CdTe (cadmium(II) telluride), (110) facet, 6.9 Å film
functional: DFT-PBEsol
nearest-neighbor distance averaged over all atoms: 2.771 Å
slab thickness between the outermost nuclei: 4.978 Å
minimum distance between any two atoms: 2.759 Å

Al2O3 (aluminum(III) oxide) [R-3], (11-20) facet, 9.7 Å film
functional: DFT-PBE
nearest-neighbor distance averaged over all atoms: 1.821 Å
slab thickness between the outermost nuclei: 9.177 Å
minimum distance between any two atoms: 1.712 Å

cassiterite (tin(IV) oxide), (001) facet, 4.8 Å film
functional: DFT-PBEsol
nearest-neighbor distance averaged over all atoms: 1.973 Å
slab thickness between the outermost nuclei: 3.406 Å
minimum distance between any two atoms: 1.959 Å

AuNi2Ir [Pmmm], (110) facet, 6.5 Å film
functional: DFT-PBE
nearest-neighbor distance averaged over all atoms: 2.559 Å
slab thickness between the outermost nuclei: 4.669 Å
minimum distance between any two atoms: 2.472 Å

NiAs-type vanadium monophosphide [P6_3/mmc], (10-10) facet, 10.9 Å film
functional: DFT-PBE
nearest-neighbor distance averaged over all atoms: 2.360 Å
slab thickness between the outermost nuclei: 10.09 Å
minimum distance between any two atoms: 2.311 Å

AlInN2 [Pmc2_1], (010) facet, 17.3 Å film
functional: DFT-PBEsol
nearest-neighbor distance averaged over all atoms: 1.949 Å
slab thickness between the outermost nuclei: 15.12 Å
minimum distance between any two atoms: 1.885 Å

Nb3CN2 [P-6m2], (11-20) facet, 9.0 Å film
functional: DFT-PBE
nearest-neighbor distance averaged over all atoms: 2.151 Å
slab thickness between the outermost nuclei: 7.322 Å
minimum distance between any two atoms: 2.034 Å

rock-salt MgS [Fm-3m], (001) surface, 12.9 Å film
functional: DFT-r2SCAN
nearest-neighbor distance averaged over all atoms: 2.558 Å
slab thickness between the outermost nuclei: 10.54 Å
minimum distance between any two atoms: 2.499 Å

LaSO [Cmce], (110) surface, 5.4 Å film
functional: DFT-r2SCAN
nearest-neighbor distance averaged over all atoms: 2.152 Å
slab thickness between the outermost nuclei: 4.506 Å
minimum distance between any two atoms: 2.103 Å

In3PAsSb [Imm2], (100) facet, 8.9 Å film
functional: DFT-r2SCAN
nearest-neighbor distance averaged over all atoms: 2.624 Å
slab thickness between the outermost nuclei: 7.310 Å
minimum distance between any two atoms: 2.523 Å

NbTaAsP [Pc], (010) facet, 9.6 Å film
functional: DFT-r2SCAN
nearest-neighbor distance averaged over all atoms: 2.504 Å
slab thickness between the outermost nuclei: 8.870 Å
minimum distance between any two atoms: 2.372 Å

fluorite-type nickel disilicide, (111) facet, 9.3 Å film
functional: DFT-PBEsol
nearest-neighbor distance averaged over all atoms: 2.305 Å
slab thickness between the outermost nuclei: 7.533 Å
minimum distance between any two atoms: 2.293 Å